Simulation summary

Formula & Space group & Theory & Remark & Formation energy [eV per atom] \\
\hline
AlPd2Ga & Cmcm & DFT-LDA & doubtful: it includes the strain energy of another functional's geometry & -0.7 \\
Ag2HgGeTe4 & I-42m & r²SCAN+SOC & - & -0.1 \\
LiNaO & P4/nmm & SevenNet-l3i5+D3(BJ) (machine-learned potential) & - & -1.3 \\
BaSr$_{4}$Te$_{5}$ & C2/m & PBEsol+D3 & - & -1.9 \\
Ca$_{3}$InN & Pm$\bar{3}$m & rev-vdW-DF2 & - & -0.8 \\
Sn5CdSe6 & C2/m & optB88-vdW & doubtful: it includes the strain energy of another functional's geometry & -0.5 \\
B7NP6 & I-4m2 & AM05 & doubtful: it includes the strain energy of another functional's geometry & -0.4 \\
In$_{2}$N$_{5}$Sc$_{2}$Y & Imm2 & BLYP & doubtful: it includes the strain energy of another functional's geometry & -1.1 \\
Al$_{2}$AuZn$_{3}$ & R$\bar{3}$m & r²SCAN-L & doubtful: it includes the strain energy of another functional's geometry & 0.1 \\
LaSn & Cmcm & MACE-MPA-0 (machine-learned potential) & - & -0.8 \\
Ag$_{5}$Ba$_{2}$BiSe$_{6}$ & C2/m & PET-MAD-S 1.6+D3(BJ) (machine-learned potential) & - & -0.9 \\
CdPd$_{5}$Se & P4/mmm & DFT (PBEsol) & - & -0.3 \\
AlAs$_{4}$In$_{3}$ & P$\bar{4}$m2 & r²SCAN+D4+SOC & - & -0.4 \\
Sr5CdO6 & C2/m & PBEsol+D3 & doubtful: it includes the strain energy of another functional's geometry & -2.6 \\
Sc$_{4}$SeTe$_{7}$ & Cm & DFT (PBEsol) & - & -1.1 \\
Ca$_{3}$N$_{3}$Ta & Cmcm & DFT (PBEsol) & - & -1.2 \\